Calculated properties

[DFT-r2SCAN] C14 Al2Zr(10-10) surface (P6_3/mmc): E_surf = 1.79 J/m²
[DFT-r2SCAN] S2Tb2Te (Immm): volume = 30.6 A^3/atom
[DFT-r2SCAN] Li2SiTe2Se (Cmc21): volume = 27.6 A^3/atom
[r2SCAN+rVV10] Co2InSe2 (I4/mmm): bulk modulus B0 = 47 GPa